First-principles data

When a (10-10)-oriented surface of wurtzite CdTe [P63mc] (thickness t = 15.8 Å) is calculated with DFT-LDA (remark: doubtful: it includes the strain energy of another functional's geometry), the specific surface energy is 0.3 J/m2.